HISS gives a C dangling bond (backed by three Si) with added H near the interface of nitrided SiO2 on the polar faces of 4H-SiC (1.0 Å into the 4H-SiC from interface 2, the C face, (000-1), of 4H-SiC against nitrided SiO2) (remark: one site in one model; shallow levels aren't counted; a lower structure may be missing) a stable charge state across the 4H-SiC band gap of 0.00 e.